DFT results

| crystal | symmetry | case | method | remark | result | expt. |
|---|---|---|---|---|---|---|
| fluorinated m-HfO2(-111), F areal density 18.3 × 10¹⁴ cm⁻² | - | ligand transfer F* + BCl3 → Cl* + BFCl2, which hands Cl to a top Hf atom (originally bonded to 5 F and 3 O), cell area 1.31 nm² | HSE06-D3(BJ)//r2SCAN+rVV10 | not checked against measurements; the starting site has a lower form; the surface is metastable, as it has a lower form | adsorption energy before reaction (negative if bound) -0.51 eV; reaction energy (from the separated reactants to the separated products, in the surface's lowest form found) -0.26 eV | - |
| amorphous InGaZnO4 of low density (4.75 g/cm³) | - | O atom (bonded to 1 In and 2 Zn; 3.52 Å from the defect) at an O vacancy (charge +2; the missing O was bonded to 1 In, 1 Ga and 1 Zn; nearest metals In at 2.4 Å, Zn at 2.5 Å, Ga at 3.0 Å, Ga at 3.4 Å and Zn at 3.8 Å) | HSE06 on r2SCAN geometries | such values missed their lab check; a learned potential made the glass; includes a lasting rearrangement of the glass | quadrupole coupling C_Q of ¹⁷O 5.50 MHz | - |
| intermediate of the gas-phase ligand exchange Sc(MeCp)3 + AlH3 → ScH(MeCp)2 + AlH2(MeCp) | - | singlet, both breaking and forming bonds present | PBE0-D3(BJ)//ωB97X-D3(BJ) | not checked against measurements | enthalpy at 298 K relative to the separated reactants -143.5 kJ/mol | - |
| shorted TiC/KNbO3/TiC ferroelectric capacitor (tetragonal P4mm film, all layers (001)-oriented) | - | 16 cation planes thick, ending in NbO2 below and KO above, rock-salt TiC strained to fit the film, abrupt single-domain model, polarized away from the top interface, at the interface that the polarization points away from | r2SCAN+rVV10 | not checked against measurements; the electrode is strained by up to 8.1% | areal density of contacts from the film's O to the electrode's Ti 6.3 per nm²; shortest length of contacts from the film's O to the electrode's Ti 1.86 Å; mean length of contacts from the film's O to the electrode's Ti 1.86 Å; areal density of contacts from the film's K to the electrode's Ti 31.7 per nm²; shortest length of contacts from the film's K to the electrode's Ti 3.13 Å; mean length of contacts from the film's K to the electrode's Ti 3.40 Å | - |
| silicon | - | carbon–vacancy defect pair (C_Si–V_Si), net spin moment: 0 μB for charge 0, 1 μB for charge -1 | r²SCAN | the spin is unsure; may be a broken-symmetry spin state; from an extrapolated curve; such barriers missed their lab check, and real ones can be far lower | classical capture barrier from the configuration-coordinate curves (hole capture at charge -1) 0.45 eV | - |
| a rearranged form of amorphous SiO2 with OH, after adsorbing 5.5 HCl per nm² | - | 1.45 nm² cell | r2SCAN+rVV10 | a rebuilt layer, which a real surface needn't reach; from a provisional projection; one patch of a glass that a learned potential made | mean ICOHP of the intact back bonds to O before the modification (surface Si bonded to 1 Cl of the added atoms) -8.77 eV; mean ICOHP of the intact back bonds to O after the modification (surface Si bonded to 1 Cl of the added atoms) -8.81 eV | - |
| CH3C(CH)CHC(CH2)CH3(a) → CH3C(C)CHC(CH2)CH3(a) + H(a) on the Ru(0001) facet | - | - | harmonic transition-state theory on optB88-vdW//rev-vdW-DF2 | the same calculation in rev-vdW-DF2 missed its lab check on barriers | log10 of the forward rate constant in s⁻¹ (200 °C) 11.8; log10 of the forward rate constant in s⁻¹ (300 °C) 12.1; log10 of the forward rate constant in s⁻¹ (400 °C) 12.3; log10 of the backward rate constant in s⁻¹ (300 °C, per site at unit coverages) 7.8 | - |
| amorphous In-Ga mixed oxide with a molar In-to-Ga ratio of 1:1 | - | O atom (bonded to 1 In and 2 Ga at 1.83 to 2.27 Å), quenched structure 2, no defects | HSE06 on r2SCAN geometries | such values missed their lab check; a learned potential made the glass | quadrupole coupling C_Q of ¹⁷O 4.35 MHz | - |
| α-gallium(III) oxide | R-3c | nitrogen atom occupying an oxygen lattice site | r2SCAN with HSE06 band edges | the host's gap may be too narrow; this method missed its lab check | transition level above valence band (0/-1) 2.32 eV; transition level below conduction band (0/-1) 2.32 eV | Ga2O3 (β, C2/m): defect level above the valence band = 0.165 eV (film, for N, acceptor) |
| amorphous 3:1:2 indium-gallium-zinc oxide | - | O atom (bonded to 2 In and 1 Zn; to 2 In and 2 Zn without the defect; 3.55 Å from the defect) at an O vacancy (charge +2; the missing O was bonded to 1 In and 2 Zn; nearest metals Zn at 2.2 Å, In at 2.6 Å, Zn at 2.9 Å, Zn at 3.2 Å and In at 3.2 Å) | LAK on r2SCAN geometries | such values missed their lab check; a learned potential made the glass; the sign means little, as η is near 1 | quadrupole coupling C_Q of ¹⁷O -2.50 MHz | - |
| AlHCl(a) → AlH(a) + Cl(a) on the Mo(110) facet | - | - | optB88-vdW//rev-vdW-DF2 | this method puts whole depositions too far uphill | reaction energy (each species adsorbed separately) -0.12 eV | - |
| amorphous In-Zn oxide (In:Zn = 1:2) | - | Zn atom (neighbours O at 1.91, 1.93 and 2.05 Å; nearest metal Zn at 2.93 Å; 1.86 Å from the defect) at an O vacancy (charge +1; the missing O was bonded to 1 In and 2 Zn; nearest metals Zn at 1.9 Å, Zn at 1.9 Å, In at 2.1 Å, Zn at 3.3 Å and Zn at 3.4 Å) | HSE06 on r2SCAN geometries | a learned potential made the glass; this form is never the stable one in HSE06 | net s spin on the atom (in its PAW sphere) 0.027 electrons; net p spin on the atom (in its PAW sphere) 0.038 electrons; net d spin on the atom (in its PAW sphere) 0.010 electrons | - |
| amorphous Si3N4 with 4.3 NH2 and 4.3 NH per nm² | - | reaction N-H* + HfCl4 → N-HfCl3* + HCl at a full inhibitor layer of benzoic acid (bound by PhCOOH + NH2* → C7H5O2* + NH3; 4.3 per nm²), less one molecule per cell,, 1.16 nm² cell | r2SCAN+rVV10 | not checked against measurements; its edge-sharing tetrahedra may be unusually reactive; one patch of a glass that a learned potential made; the slab has a lower form | transition-state energy (relative to the separated reactants) 1.06 eV; activation barrier (from the adsorbed state) 1.66 eV; shift of the transition-state energy by the inhibitor (inhibited less uninhibited surface, each at its best site) 2.34 eV; reaction energy (from the separated reactants to the adsorbed products) 0.91 eV; reaction energy (from the separated reactants to the separated products) 0.51 eV | - |
| silicon carbide | P6_3mc | B substituting for C at the 90° C-core basal Shockley partial, 4H polytype, Burgers vector 1/3⟨1-100⟩, line along ⟨11-20⟩, glide plane (0001), core structure: glide set, with the double-period reconstruction, one defect per 12.3 Å of line | r²SCAN | - | distance from B to its nearest atom (at the core, charge -1) 1.72 Å; Löwdin charge of B (at the core, charge -1) -0.72 e; distance of its best site from the core's centre (charge -1) 0.7 Å; excess Voronoi volume of its best site in the clean core (charge -1) -5.6 % | - |
| NiAl | Pm-3m | in shear on (123) along [-1-11], other stresses relaxed | GGA-PBEsol | the same calculation in r2SCAN missed its lab check | ideal shear strength (first peak of the true stress) 8.43 GPa | - |
| NH2NH* dissociation into NH2* + NH* on the nitrogen-terminated (10-11) surface of ε-TaN | - | - | RPBE//rev-vdW-DF2 | - | activation barrier from the adsorbed reactant 0.20 eV | - |
| Pd_2/TiN(100) (clean surface) | - | most stable configuration found, no reaction with the surface | r2SCAN+rVV10 | this method missed its lab check | binding energy per atom against free atoms (positive if bound) 3.16 eV | - |
| dhcp La | P63/mmc | - | r²SCAN | the structure isn't fully relaxed; the lattice has imaginary phonons at 295 K in one or more functionals | lattice constant a 3.784 Å; lattice constant c 12.056 Å | a = 3.77, c = 12.17 Å (hexagonal) |
| the reaction cyclo[CCH(O)CH2CH2CCHCHCH]* + O* → cyclo[C(O)CCHCHCHCCH2CH2]* + OH* on Rh(211) | - | - | harmonic transition-state theory on rev-vdW-DF2 | this method missed its lab check on barriers | log10 of the forward rate constant in s⁻¹ (200 °C, per site at unit coverages) 1.6; log10 of the forward rate constant in s⁻¹ (300 °C, per site at unit coverages) 3.6; log10 of the forward rate constant in s⁻¹ (400 °C, per site at unit coverages) 5.0; log10 of the backward rate constant in s⁻¹ (300 °C, per site at unit coverages) -0.4 | - |
| aluminum antimonide | - | hydrogen atom occupying an antimony lattice site | r2SCAN+rVV10 with HSE06 band edges | spin-orbit coupling matters here, and is left out | transition level above valence band (+2/0) 0.46 eV; transition level below conduction band (+2/0) 1.30 eV | - |
| the reaction Al(N(CH3)2)(MeCp)* → Al(MeCp)* + N(CH3)2* on Al/Sc-terminated Al3Sc(111) | - | - | r2SCAN+rVV10//rev-vdW-DF2 | the same calculation in rev-vdW-DF2 missed its lab check | activation barrier from the adsorbed reactant 0.75 eV | - |
| surface reaction cyclo[CCH2CH2CHCCH2CH2CH](ads) → cyclo[CCH2CH2CHCCHCH2CH](ads) + H(ads) on Ir(111) | - | - | rev-vdW-DF2 | this method missed its lab check | activation barrier from the adsorbed reactant 0.32 eV | - |
| displacement of one H2O from aqueous [Y(H2O)8]³⁺ by Cl⁻ to form [YCl(H2O)7]²⁺ | - | - | LC-ωPBE-D3(BJ)/SMD//B3LYP-D4 with no outer waters | the same calculation in ωB97M-V/SMD missed its lab check; the method's mean absolute error on like measurements is 8.8 log units | log10 of the binding constant at 25 °C 6.1 | - |
| aqueous [Sr(C4H4O6)(H2O)7] | - | capped square antiprismatic, singlet, ligand bound by 2 carboxyl O, protonated at alcohol O ×2; ligand, in any protonation state: L-tartrate | B3LYP-D4/C-PCM with no outer waters | - | highest harmonic wavenumber 3848 cm-1 | - |
| amorphous In-Ga-Zn oxide (In:Ga:Zn = 1:3:2) | - | Zn atom (bonded to 4 O; 3.25 Å from the defect) at interstitial H (charge -1; as a hydroxyl; nearest metals Ga at 2.3 Å, Zn at 2.6 Å, Ga at 2.7 Å, Zn at 2.9 Å and Zn at 3.3 Å) | HSE06 on r2SCAN geometries | such values missed their lab check; a learned potential made the glass; metals trap two of the electrons, and in HSE06 such forms are almost never as stable as charge +1 | quadrupole coupling C_Q of ⁶⁷Zn 40.7 MHz | - |
| the gas-phase reaction TaCl3(NH2)2 → TaCl3(NH2) + NH2 | - | - | a collision-limit estimate on r2SCAN-D4//PBE0-D3(BJ) | not checked against measurements | log10 of an upper bound on the high-pressure rate constant in s⁻¹ (200 °C) -19.2; log10 of an upper bound on the high-pressure rate constant in s⁻¹ (300 °C) -12.5; log10 of an upper bound on the high-pressure rate constant in s⁻¹ (400 °C) -7.9 | - |